Computed values

r2SCAN run on V12PtAl3 (Pmmm) finished: mean net atomic charge of V from Bader analysis = 0.29 e, mean net atomic charge of Pt from Bader analysis = -2.31 e, mean net atomic charge of Al from Bader analysis = -0.39 e
r2SCAN+rVV10 run on La4BiTeSe2 (P2/m, monoclinic) finished: mean net atomic charge of La from Bader analysis = 1.53 e, mean net atomic charge of Bi from Bader analysis = -1.60 e, mean net atomic charge of Te from Bader analysis = -1.40 e, mean net atomic charge of Se from Bader analysis = -1.55 e
r2SCAN+rVV10 run on BaYAgTe3 (C2/m, monoclinic) finished: mean net atomic charge of Ag from Bader analysis = 0.15 e, mean net atomic charge of Ba from Bader analysis = 1.40 e, mean net atomic charge of Y from Bader analysis = 1.87 e, mean net atomic charge of Te from Bader analysis = -1.14 e
r2SCAN+rVV10 run on LiCa2PuTe4 (P2/m, monoclinic) finished: mean net atomic charge of Li from Bader analysis = 0.91 e, mean net atomic charge of Ca from Bader analysis = 1.47 e, mean net atomic charge of Pu from Bader analysis = 1.62 e, mean net atomic charge of Te from Bader analysis = -1.37 e
r2SCAN run on LaPd3Pt2 (P6/mmm, hexagonal) finished: mean net atomic charge of La from Bader analysis = 1.75 e, mean net atomic charge of Pd from Bader analysis = -0.20 e, mean net atomic charge of Pt from Bader analysis = -0.58 e
r2SCAN+U run on FeIrO5 (P-1) finished: mean net atomic charge of Fe from Bader analysis = 1.97 e, mean net atomic charge of Ir from Bader analysis = 2.45 e, mean net atomic charge of O from Bader analysis = -0.88 e
r2SCAN+rVV10 run on NaTlBeF4 (P21/m) finished: mean net atomic charge of Na from Bader analysis = 0.90 e, mean net atomic charge of Tl from Bader analysis = 0.89 e, mean net atomic charge of Be from Bader analysis = 1.77 e, mean net atomic charge of F from Bader analysis = -0.89 e
r2SCAN run on Cu12GeSi3 (P4/mmm, tetragonal) finished: mean net atomic charge of Cu from Bader analysis = 0.01 e, mean net atomic charge of Ge from Bader analysis = -0.12 e, mean net atomic charge of Si from Bader analysis = 0.02 e
r2SCAN+rVV10 run on C14H18Br2I2N2 (P-1, triclinic) finished: mean net atomic charge of C from Bader analysis = 0.13 e, mean net atomic charge of H from Bader analysis = 0.06 e, mean net atomic charge of N from Bader analysis = -1.31 e, mean net atomic charge of I from Bader analysis = 0.30 e, mean net atomic charge of Br from Bader analysis = -0.47 e
r2SCAN+U+rVV10 run on K2Co2Cl7 (P21, monoclinic) finished: mean net atomic charge of K from Bader analysis = 0.87 e, mean net atomic charge of Co from Bader analysis = 1.28 e, mean net atomic charge of Cl from Bader analysis = -0.61 e
r2SCAN run on Zr2TiAs2 (P4/mbm, tetragonal) finished: mean net atomic charge of Zr from Bader analysis = 1.27 e, mean net atomic charge of Ti from Bader analysis = 0.90 e, mean net atomic charge of As from Bader analysis = -1.72 e
r2SCAN run on AuAsOS (P21, monoclinic) finished: mean net atomic charge of Au from Bader analysis = 0.15 e, mean net atomic charge of As from Bader analysis = 1.52 e, mean net atomic charge of O from Bader analysis = -1.21 e, mean net atomic charge of S from Bader analysis = -0.46 e
r2SCAN run on Ni8Al2As (Immm) finished: mean net atomic charge of Ni from Bader analysis = -0.47 e, mean net atomic charge of Al from Bader analysis = 1.96 e, mean net atomic charge of As from Bader analysis = -0.16 e
r2SCAN run on Fe3AlGe (R-3m, rhombohedral) finished: mean net atomic charge of Fe from Bader analysis = -0.42 e, mean net atomic charge of Al from Bader analysis = 1.45 e, mean net atomic charge of Ge from Bader analysis = -0.20 e
r2SCAN run on ScCuAu (I4mm) finished: mean net atomic charge of Sc from Bader analysis = 1.62 e, mean net atomic charge of Cu from Bader analysis = -0.39 e, mean net atomic charge of Au from Bader analysis = -1.24 e
r2SCAN+rVV10 run on C14H15NO7 (P21, monoclinic) finished: mean net atomic charge of C from Bader analysis = 0.47 e, mean net atomic charge of H from Bader analysis = 0.18 e, mean net atomic charge of O from Bader analysis = -1.15 e, mean net atomic charge of N from Bader analysis = -1.25 e
r2SCAN run on Cr2B (C2/m, monoclinic) finished: mean net atomic charge of Cr from Bader analysis = 0.54 e, mean net atomic charge of B from Bader analysis = -1.08 e
r2SCAN run on AgZnSn (C2/m, monoclinic) finished: mean net atomic charge of Ag from Bader analysis = -0.23 e, mean net atomic charge of Zn from Bader analysis = 0.14 e, mean net atomic charge of Sn from Bader analysis = 0.09 e
r2SCAN run on YFe8Al4 (I4/mmm) finished: mean net atomic charge of Y from Bader analysis = 1.63 e, mean net atomic charge of Fe from Bader analysis = -0.59 e, mean net atomic charge of Al from Bader analysis = 0.78 e
r2SCAN run on Ca2Ir2InGe3 (Cm, monoclinic) finished: mean net atomic charge of Ca from Bader analysis = 1.39 e, mean net atomic charge of Ir from Bader analysis = -1.37 e, mean net atomic charge of In from Bader analysis = 0.17 e, mean net atomic charge of Ge from Bader analysis = -0.07 e
r2SCAN run on half-Heusler MnNiAs finished: mean net atomic charge of Mn from Bader analysis = 0.88 e, mean net atomic charge of Ni from Bader analysis = -0.34 e, mean net atomic charge of As from Bader analysis = -0.54 e
r2SCAN+rVV10 run on C17H13N3O6 (P-1, triclinic) finished: mean net atomic charge of C from Bader analysis = 0.04 e, mean net atomic charge of H from Bader analysis = 0.08 e, mean net atomic charge of O from Bader analysis = -0.48 e, mean net atomic charge of N from Bader analysis = 0.39 e
r2SCAN run on LaPt5 (P6/mmm) finished: mean net atomic charge of La from Bader analysis = 1.80 e, mean net atomic charge of Pt from Bader analysis = -0.36 e
r2SCAN run on SrSeO4 (I41/a, tetragonal) finished: mean net atomic charge of Sr from Bader analysis = 1.72 e, mean net atomic charge of Se from Bader analysis = 3.01 e, mean net atomic charge of O from Bader analysis = -1.18 e